formula, symmetry, case, theory, result
TaSiC2, #186, "(11-20) facet, 6.4 Å slab", GGA-PBEsol, avg. NN distance rNN 1.886 angstrom; height difference between the highest and lowest nuclei in the film 4.934 angstrom; shortest nearest-neighbor distance 1.802 angstrom
ordered Sn0.125Ge0.875, #38, "neutral vacancy on the Ge sublattice (site 5 of 5), 32 atoms/cell", r²SCAN, D(E) averaged from about 0.4 eV below to about 0.4 eV above EF 0.172 states/eV per atom